First-principles data

a rearranged form of hydroxylated tetragonal SrTiO3(001), SrO-ended, with OH that bridge two Sr and lattice OH, after replacing 3.3 OH per nm² by Br, 1.21 nm² cell by r2SCAN+rVV10 (remark: from a provisional projection) → initial mean ICOHP of intact Sr–O backbonds, surface Sr later bonded to 1 added Br -0.72 eV, post-modification mean ICOHP of surviving back bonds to O at surface Sr bonded to 1 added Br -0.70 eV
reaction MoCp(CO)2* → Mo(CO)2* + (Cp)* on Mo(110) precovered with 11.4 O per nm², slab cell with a surface area of 1.75 nm² by RPBE//rev-vdW-DF2 (remark: the layer has a lower arrangement that the search missed; the barrier may be far too high, as the path may not begin at the reactant's lowest pose; the surface itself rearranges; the layer rearranges into a higher form than its reference, and a lower one may exist; the saddle is mainly another motion than the bond's breaking) → E_a from the adsorbed reactant 3.01 eV